Calculated properties

HSE06+D3(BJ) run on 1T-ZrTe2 finished: DOS within ~0.4 eV of EF = 0.178 states/eV per atom
PBEsol run on As3 Ca2 Mg5 N2 (space group I4/mmm, No. 139) finished: DOS within ~0.4 eV of EF = 0.482 states/eV per atom